## Ta(110) in contact with rutile-type TiO2(101)
r²SCAN+rVV10 results
remark: this method failed a lab check: a work of adhesion's change between two substrates
work of separation: 2.94 J/m²
work of adhesion (at most twice the metal's surface energy): 2.94 J/m²
contact angle: 88.5 degrees

## P21/c Pd7Se2(001) on P4/nmm LaCuOS(001)
r²SCAN+rVV10 results
remark: this method failed a lab check: work of separation
work of separation: 2.19 J/m²

## film of Fe2P-type Pd2Si(0001) on 413 MAX phase AlTi4N3(0001)
r²SCAN+rVV10 results
work of separation: 4.63 J/m²
shortest distance across: 2.57 Å
contact potential: -0.202 eV

## film of face-centered cubic Pt(110) on cubic Mo3Ga(110)
r²SCAN+rVV10 results
work of separation: 6.28 J/m²
shortest distance across: 2.56 Å
contact potential: 1.43 eV

## film of CsCl-type ErMg(100) on tetragonal WSi2(110), fit 3
r²SCAN+rVV10 results
work of separation: 3.29 J/m²
shortest distance across: 2.58 Å
contact potential: -1.24 eV

## film of InSe(0001) [P63/mmc] on cubic BN(110)
r²SCAN+rVV10 results
work of separation: 0.339 J/m²
shortest distance across: 3.17 Å
interface dipole: -0.148 eV

## P4/mmm NbRu(110) on P63/mmc MoSe2(0001)
r²SCAN+rVV10 results
remark: this method failed a lab check: work of separation
work of separation: 1.42 J/m²

## Fm-3m NaCl(100) on I4/mmm Sr2TiO4(001)
r²SCAN+rVV10 results
work of separation: 0.905 J/m²
shortest distance across: 2.42 Å
interface dipole: 1.31 eV

## film of hexagonal Ru(10-11) on face-centered cubic Au(111)
r²SCAN+rVV10 results
work of separation: 3.45 J/m²
shortest distance across: 2.68 Å
contact potential: -0.172 eV

## Fm-3m TbTe(100) on Fm-3m LaSe(100)
r²SCAN+rVV10 results
work of separation: 1.13 J/m²
shortest distance across: 2.86 Å
contact potential: 1.05 eV

## Ag(111) in contact with SrF2(110)
r²SCAN+rVV10 results
remark: this method failed a lab check: a work of adhesion's change between two substrates
work of separation: 0.410 J/m²
work of adhesion (at most twice the metal's surface energy): 0.415 J/m²
contact angle: 132 degrees

## film of CsCl-type TbMg(100) on cubic NbN(100)
r²SCAN+rVV10 results
work of separation: 2.27 J/m²
shortest distance across: 2.29 Å
contact potential: -0.319 eV